Calculated properties

In₆N₂PAs₃ [P3m1] by r²SCAN -> average DOS within approximately ±0.4 eV of the Fermi level 0.085 states/eV per atom
Ti₂Al [P6̄2m] by PET-MAD-S 1.6 (machine-learned potential) (remark: without LO-TO splitting) -> ω_max(Γ) 383 cm⁻¹
LaGe2TaO8 [I-4] by r²SCAN -> density 7.258 g/cc, mean NN distance 1.845 Å, cell length a 4.930 Å, c-axis lattice parameter 11.16 Å, mean distance d_avg of the 8 nearest atoms from the La site 2.440 Å
LaLiZn₂Al [Imm2] by r2SCAN+D3(BJ) -> atomic volume 19.8 Å³/atom